{"formula": "gray selenium (Se)", "case": "+1% uniaxial strain parallel to [0001]", "xc": "optB88-vdW", "reciprocal of the direction-averaged inverse hole effective mass [m_0]": 0.295, "energy relative to the unstrained structure [meV/atom]": 0.492, "axial stress under uniaxial loading (tensile positive) [GPa]": 0.599, "observed": "unstrained Se (trigonal, P3121): hole mass = 1.4 m_e (density-of-states)"}
{"formula": "Ba₂ScTaO₆", "sg": "#25", "case": "-1.5% uniaxial strain parallel to [100]", "xc": "r2SCAN", "remark": "doubtful", "reciprocal of the direction-averaged inverse hole effective mass [m_0]": 1.706}
{"formula": "CsKMgSe2", "sg": "P-4m2", "case": "at 4.5 GPa", "xc": "LDA", "remark": "doubtful", "reciprocal of the direction-averaged inverse hole effective mass [m_0]": 1.056}
{"formula": "cubic KCdF₃", "sg": "#221", "xc": "RPBE", "remark": "doubtful", "reciprocal of the direction-averaged inverse hole effective mass [m_0]": 1.176}
{"formula": "ZnIn₂Se₄", "sg": "#39", "case": "+2.4% equibiaxial strain in (001)", "xc": "SCAN", "reciprocal of the direction-averaged inverse hole effective mass [m_0]": 0.357}
{"formula": "LaAlGa₂O₆", "sg": "#146", "xc": "LDA", "reciprocal of the direction-averaged inverse hole effective mass [m_0]": 2.027}
{"formula": "ordered Al₀.₅In₀.₅N", "sg": "#123", "case": "3 GPa", "xc": "PBE", "reciprocal of the direction-averaged inverse hole effective mass [m_0]": 0.425}
{"formula": "MgCdSn₂P₄", "sg": "#82", "xc": "PBEsol", "reciprocal of the direction-averaged inverse hole effective mass [m_0]": 0.189}
{"formula": "KScHf2O6", "sg": "Amm2", "xc": "mBJ", "reciprocal of the direction-averaged inverse hole effective mass [m_0]": 2.101}
{"formula": "BaTi2O5", "sg": "C2", "case": "-2.4% biaxial strain in the (100) plane", "xc": "PBEsol", "reciprocal of the direction-averaged inverse hole effective mass [m_0]": 2.241, "energy relative to the unstrained structure [meV/atom]": 11.76, "mean in-plane normal stress in the tension-positive convention [GPa]": -6.431}
{"formula": "Zr2SnGeO8", "sg": "Cmm2", "xc": "rSCAN", "reciprocal of the direction-averaged inverse hole effective mass [m_0]": 1.884}
{"formula": "CsBiNb₂O₇", "sg": "#123", "xc": "PBE", "reciprocal of the direction-averaged inverse hole effective mass [m_0]": 1.131}